Crystal & Case & Theory & Remark & Et − Ev (0/-1), Si0.75Ge0.25 [eV] & Et − Ev (-1/-2), Si0.75Ge0.25 [eV] \\
\hline
near-interface Ge vacancy in SiO2/Si0.75Ge0.25(001) (Si0.75Ge0.25 pseudomorphic to Si) & in the Si0.75Ge0.25, 6.1 Å away from interface 2, site bonded to 1 germanium and 3 silicon atoms & TASK & one site in one model; a nearby site is lower; a lower state of another sort isn't counted; not converged with the cell's size; the same calculation in HSE06 missed its lab check & 0.31 & 0.57 \\